Computed values

Compound  Symmetry  Theory  Result
nickel copper antimonide (Ni₄CuSb)  C2/m  r²SCAN  avg. Bader vol. (Ni) 11.3 Å^3; avg. Bader vol. (Cu) 11.0 Å^3; avg. Bader vol. (Sb) 16.2 Å^3
Eu3PbN  Pm-3m  r2SCAN+rVV10  avg. Bader vol. (Eu) 20.9 Å^3; avg. Bader vol. (Pb) 47.4 Å^3; avg. Bader vol. (N) 15.9 Å^3
Ba₃IrLaO₉Ru  P6₃mc  r²SCAN  avg. Bader vol. (Ba) 23.6 Å^3; avg. Bader vol. (La) 17.4 Å^3; avg. Bader vol. (Ru) 9.6 Å^3; avg. Bader vol. (Ir) 11.5 Å^3; avg. Bader vol. (O) 13.5 Å^3
BaSrMg2Ge2  P4mm  r²SCAN  avg. Bader vol. (Ba) 30.6 Å^3; avg. Bader vol. (Sr) 22.9 Å^3; avg. Bader vol. (Mg) 7.7 Å^3; avg. Bader vol. (Ge) 48.3 Å^3
HfPd6Ga  P4/mmm  r²SCAN  avg. Bader vol. (Hf) 12.2 Å^3; avg. Bader vol. (Pd) 16.3 Å^3; avg. Bader vol. (Ga) 12.4 Å^3
lithium manganese titanium selenide (Li₂MnTiSe₄)  P2/m  r²SCAN  avg. Bader vol. (Li) 3.8 Å^3; avg. Bader vol. (Mn) 11.7 Å^3; avg. Bader vol. (Ti) 10.0 Å^3; avg. Bader vol. (Se) 31.2 Å^3
radium gadolinium fluoride (RaGdF₅)  C2/c  r²SCAN  avg. Bader vol. (Ra) 26.8 Å^3; avg. Bader vol. (Gd) 13.7 Å^3; avg. Bader vol. (F) 14.5 Å^3
sodium scandium rhodium oxide (Na₃ScRh₂O₆)  C2/m  r²SCAN  avg. Bader vol. (Na) 7.6 Å^3; avg. Bader vol. (Sc) 8.3 Å^3; avg. Bader vol. (Rh) 12.2 Å^3; avg. Bader vol. (O) 12.7 Å^3
yttrium scandium indium carbide (Y₂Sc₄In₃C₃)  C2/c  r²SCAN  avg. Bader vol. (Y) 16.6 Å^3; avg. Bader vol. (Sc) 11.2 Å^3; avg. Bader vol. (In) 33.8 Å^3; avg. Bader vol. (C) 18.8 Å^3
Sc-Ir-Cu compound Sc₃IrCu₂  P3̄m1  r²SCAN  avg. Bader vol. (Sc) 10.8 Å^3; avg. Bader vol. (Ir) 28.5 Å^3; avg. Bader vol. (Cu) 20.0 Å^3
Cs  Cmcm  r²SCAN  avg. Bader vol. (Cs) 124.5 Å^3
PbZrGeO5  C2/c  r²SCAN  avg. Bader vol. (Pb) 21.6 Å^3; avg. Bader vol. (Zr) 10.1 Å^3; avg. Bader vol. (Ge) 8.0 Å^3; avg. Bader vol. (O) 15.1 Å^3
palladium platinum germanide (Pd₂Pt₈Ge)  C2/m  r²SCAN  avg. Bader vol. (Pd) 14.0 Å^3; avg. Bader vol. (Pt) 15.9 Å^3; avg. Bader vol. (Ge) 11.3 Å^3
Y3Cu2Sn4  C2/m  r²SCAN  avg. Bader vol. (Y) 17.3 Å^3; avg. Bader vol. (Cu) 16.4 Å^3; avg. Bader vol. (Sn) 31.0 Å^3
GeMoO₆Zr  P4₂nm  r2SCAN+U  avg. Bader vol. (Zr) 9.9 Å^3; avg. Bader vol. (Ge) 6.2 Å^3; avg. Bader vol. (Mo) 10.7 Å^3; avg. Bader vol. (O) 12.4 Å^3
C₂SSnZr₄  P6̄m2  r²SCAN  avg. Bader vol. (Zr) 13.5 Å^3; avg. Bader vol. (Sn) 29.3 Å^3; avg. Bader vol. (C) 15.1 Å^3; avg. Bader vol. (S) 21.1 Å^3
Li-Y-Ga compound LiYGa₄  P6̄m2  r²SCAN  avg. Bader vol. (Li) 3.7 Å^3; avg. Bader vol. (Y) 16.2 Å^3; avg. Bader vol. (Ga) 22.6 Å^3
lithium calcium mercury chloride (Li₂CaHgCl₆)  R3  r²SCAN  avg. Bader vol. (Li) 3.8 Å^3; avg. Bader vol. (Ca) 13.4 Å^3; avg. Bader vol. (Hg) 20.5 Å^3; avg. Bader vol. (Cl) 30.9 Å^3
La6Co2Ag  Immm  r²SCAN  avg. Bader vol. (La) 29.0 Å^3; avg. Bader vol. (Co) 22.6 Å^3; avg. Bader vol. (Ag) 36.6 Å^3
Ag-Zn-Al compound Ag₂ZnAl  P4/mmm  r²SCAN  avg. Bader vol. (Ag) 19.7 Å^3; avg. Bader vol. (Zn) 13.1 Å^3; avg. Bader vol. (Al) 10.4 Å^3
Pb2Gd2O7  Fd-3m  r²SCAN  avg. Bader vol. (Pb) 14.2 Å^3; avg. Bader vol. (Gd) 14.8 Å^3; avg. Bader vol. (O) 13.9 Å^3
terbium indium sulfide (Tb₃In₅S₁₂)  P2₁/m  r²SCAN  avg. Bader vol. (Tb) 15.9 Å^3; avg. Bader vol. (In) 16.1 Å^3; avg. Bader vol. (S) 27.0 Å^3
Ba2ReO5(OH)  Cm  r²SCAN  avg. Bader vol. (Ba) 23.2 Å^3; avg. Bader vol. (Re) 8.7 Å^3; avg. Bader vol. (O) 14.7 Å^3; avg. Bader vol. (H) 2.6 Å^3
La-Co-In compound LaCo₂In  Pmma  r²SCAN  avg. Bader vol. (La) 23.3 Å^3; avg. Bader vol. (Co) 14.7 Å^3; avg. Bader vol. (In) 27.9 Å^3